Computed values

Pt2SSe3 in P3m1 (+2.4% uniaxial strain along [11-20]) was studied in PBE+D3(BJ), where its atomic volume equals 19 A^3/atom.

Within WC, TiMo in Pm-3m is found to have a heat of formation of 0.0 eV/atom.

InAlN2 in P3m1 was studied in DFT-PBEsol (remark: doubtful), where its static dielectric constant equals 11.

KFeSSe in Cc (+1.2% biaxial strain in the (001) plane) was studied in DFT-PBEsol (remark: not the ground state), where its electronic DOS in a window of about ±0.2 eV centered on the Fermi energy equals 0.471 states/eV per atom, its spin polarisation near the Fermi level equals 39.53 %, its maximum atom-resolved spin moment equals 2.255 μB, its ΔE vs. the undeformed cell equals 0.946 meV/atom and its average of the two in-plane principal stresses (tension taken as positive) equals 0.489 GPa.

Within DFT-PBE, DyFe4Zn2Si4 in I-42m is found to have a lattice constant a of 6.434 angstrom and a c of 7.891 angstrom.

Ni4As3Bi in Pmm2 was studied in revPBE, where its electronic DOS in a window of about ±0.2 eV centered on the Fermi energy equals 0.634 states/eV per atom.

HfW2N3 in P-3m1 was studied in DFT (r2SCAN), where its computed band gap equals 0.0 eV.

PdPt2Te3 in Cmc21 (+1% biaxial strain in the (001) plane) was studied in revPBE, where its electronic DOS in a window of about ±0.4 eV centered on the Fermi energy equals 0.565 states/eV per atom.

Within rSCAN, MnNiP in P-62m (+2.4% biaxial strain in the (10-10) plane) is found to have an electronic DOS in a window of about ±0.2 eV centered on the Fermi energy of 0.604 states/eV per atom, a spin polarisation near the Fermi level of -14.97 % and a maximum atom-resolved spin moment of 3.165 μB.

Within DFT (LDA), Ba3ZrHf2O9 in P4/mmm (remark: doubtful) is found to have a m_h* (harmonic average over directions) of 1.187 m_0.

Ca3NAs in Pm-3m (on the lattice of Ca3NP) was studied in DFT (r2SCAN), where its minimum optical phonon frequency ω_min at the Γ point (imaginary modes negative) equals 103.8 cm-1.

Within hybrid DFT (HSE06), InGaPAs in R3m (+1.2% biaxial strain in the (0001) plane) is found to have a computed band gap of 0.8 eV.